r2SCAN gives the recoil ejection of Br from the surface of Si(111), with one H on each top Si atom, then modified (H replaced by Br: 0.9 per nm²) (kick along the outward normal to the Br atom, which has 1 Br-Si bond to the surface and is outermost, 1.15 nm² cell at 0 K) (remark: Bader's method divides the host's own bonds unreliably) a mean Bader charge of the Si bonded to it (before the kick) of 0.43 e.